Formula & Symmetry & Functional & Site moments (Pd) [μB] & Site moments (Pu) [μB] \\
\hline
cubic K4PdPu3O12 & Im-3m, no. 229 & r2SCAN+U & 1.06 & 2.19 \\